First-principles data

monoclinic Bi2Sb2S3Te3 (Cm), two-dimensional structure, 1 monolayer
functional: r2SCAN+rVV10
remark: doubtful: it includes the strain energy of another functional's geometry
ΔE_f: -0.2 eV/atom

rhombohedral BiSbTe3 (R3m), two-dimensional structure, 1 monolayer
functional: PBE+D3(BJ)
ΔE_f: -0.1 eV/atom

cubic KRbHfCl6 (F-43m)
functional: r²SCAN
ΔE_f: -2.3 eV/atom

rhombohedral B2NP (R3m)
functional: r²SCAN
remark: doubtful: it includes the strain energy of another functional's geometry
ΔE_f: -0.3 eV/atom

monoclinic Na2RuO3 (C2/m)
functional: MS2
remark: doubtful: it includes the strain energy of another functional's geometry
ΔE_f: -1.5 eV/atom

orthorhombic AuSn4 (Ccce)
functional: PBE+D3
remark: doubtful: it includes the strain energy of another functional's geometry
ΔE_f: -0.1 eV/atom
experiment: AuSn4 (η, PtSn4 type, Aea2): formation enthalpy -39.5 kJ/mol

trigonal lanthanum lutetium oxide (P3m1)
functional: PBE+D3
ΔE_f: -3.4 eV/atom

orthorhombic molybdenum digermanide
functional: GGA-PBEsol
remark: doubtful: it includes the strain energy of another functional's geometry
ΔE_f: -0.2 eV/atom

Ba2Mg4PbSb3 (P-4m2)
functional: vdW-DF-C09
remark: doubtful: it includes the strain energy of another functional's geometry
ΔE_f: -0.6 eV/atom

monoclinic ordered Mg0.5Zn0.5Cl2 (C2/m)
functional: PET-OMat-S+D3(BJ) (machine-learned potential)
ΔE_f: -1.7 eV/atom

triclinic Al2GaPAs2 (P1)
functional: PET-MAD-S 1.6 (machine-learned potential)
ΔE_f: -0.6 eV/atom

trigonal TiSSe (P3m1), two-dimensional structure, 1 monolayer
functional: PET-OMAD-S (machine-learned potential)
remark: doubtful: it includes the strain energy of another functional's geometry
ΔE_f: -1.2 eV/atom

BaSr2Si6N2O12 (P-3)
functional: r2SCAN+rVV10
remark: doubtful: it includes the strain energy of another functional's geometry
ΔE_f: -3.0 eV/atom

monoclinic GaAl3As2Sb2 (Pm)
functional: PBE+D3
ΔE_f: -0.3 eV/atom

Mo2Se3Te (Pmc21)
functional: GGA-PBE
remark: doubtful: it includes the strain energy of another functional's geometry
ΔE_f: -0.6 eV/atom

monoclinic TiPtSe2Te2 (Pm), two-dimensional structure, 1 monolayer
functional: r2SCAN+D3(BJ)
ΔE_f: -0.6 eV/atom